Computed values

At the HSE06 level, a (10-11) slab of hexagonal Cu6MgZn6 (space group P6/mmm) (t_film = 3.8 Å) (remark: doubtful: it includes the strain energy of another functional's geometry) shows a surface energy of 1.14 J m-2.